Simulation summary

Q: What does r2SCAN give for Fe₆Si₆H (#143)?
A: The cell volume per atom is 10.2 A^3/atom.